Simulation summary

We ran transition-state theory on rev-vdW-DF2//r2SCAN+rVV10 on the reaction O-H* + MoCl5 → O-MoCl4* + HCl at a full inhibitor layer of 1,3-diisopropylimidazol-2-ylidene (bound by IiPr + H* → C9H17N2*; 0.7 per nm²) on a-SiO$_2$ slab with 4.1 surface OH per nm² (1.45 nm² slab cell, gas phase at 10 Pa) (remark: not checked against measurements; an unconfirmed saddle; one patch of a glass that a learned potential made; the slab has a lower form; with estimated vibrations) and found that its Arrhenius activation energy of the reaction from the adsorbed state at 400 °C is 1.77 eV, its common logarithm of the forward reaction rate coefficient (per second, from the adsorbed state) at 400 °C is -0.1, its log10 of the backward rate constant (s⁻¹) at 400 °C is 3.1 and its log10 γ (γ = reaction probability per collision) at 400 °C is -4.3. We ran HISS on interstitial H in amorphous InGaZnO4 (cooled at 3 K/ps) (remark: a learned potential made the glass; not checked against measurements; some of its traps are shallow in r2SCAN, and may ionise in a larger cell) and found that its σ[E(OH + 2 adjacent trapped e⁻) − E(hydride)] across sites for q = -1 is 0.42 eV. When the etch step (*Si)3SiF + H2O(g) + H2O(g) → (*Si)3Si(OH) + HF(g) + H2O(g) (H2O replacing F, with a second H2O as the proton's relay) on Si(111) with every top Si atom bearing a single F (1.15 nm² surface cell) is calculated with r2SCAN+rVV10, the Si-O separation at the saddle point (bond formed in the reaction) is 1.70 angstrom, the O-H separation at the saddle point (bond formed in the reaction) is 0.99 angstrom, the F-H separation at the saddle point (bond formed in the reaction) is 1.21 angstrom, the O-H interatomic distance at the saddle point, shorter of two bonds the reaction breaks is 1.15 angstrom, the O–H distance at the saddle point, longer of two bonds broken by the reaction is 1.79 angstrom and the interatomic Si-F distance in the activated complex (bond cleaved by the reaction) is 2.02 angstrom. We ran transition-state theory on HSE06-D3(BJ)//r2SCAN+rVV10 on the reaction O-[C3H9Si]* + Hf(NMe2)4 → O-Hf(NMe2)3* + [C3H9Si]NMe2 (Hf(NMe2)4 = tetrakis(dimethylamido)hafnium) at a full inhibitor layer of methoxytrimethylsilane (bound by SiMe3(OMe) + H* → SiC3H9* + CH4O; 2.5 per nm²) on a-HfO$_2$ slab with 6.7 surface OH per nm² (1.19 nm² slab cell, gas phase at 10 Pa) (remark: not checked against measurements; an unconfirmed saddle; one patch of a glass that a learned potential made; other bonds change too; with estimated vibrations) and found that its common logarithm of the forward reaction rate coefficient (per second, from the adsorbed state) at 250 °C is -12.1. We ran r2SCAN+rVV10 on W(CO)$_6$ on (1×1)-H/Ru(0001), H at fcc sites (intact molecule, surface coverage 0.99 nm^-2) and found that its min. nonbonded d(O···Ru), O in adsorbate, Ru in surface is 3.51 angstrom.